| crystal | space group | system | method | remark | result |
|---|---|---|---|---|---|
| Nb2Cu3O8 | P-1 | In(Cu) (site 1 of 2), 1 in 6 | DFT-r2SCAN | not the ground state; doubtful: two programs disagree under PBEsol | net spin moment of the cell 4 μB |
| ZrHf2GeO8 | I-42m | neutral F(i), 24-atom cell | DFT (LDA) | - | net spin moment of the cell 0.931 μB; largest spin moment on one atom 0.166 μB |
| Cd2CaCs2O4 | C2/m | N(O) (6-fold site), 1 in 12 | r²SCAN+D3(BJ) | - | net spin moment of the cell 1 μB; largest spin moment on one atom 0.763 μB |
| SnAgScS4 | Imma | Bi(Sn), 1 in 4 | r²SCAN+D3(BJ)-ATM | doubtful | net spin moment of the cell 0.000 μB; largest spin moment on one atom 0.000 μB |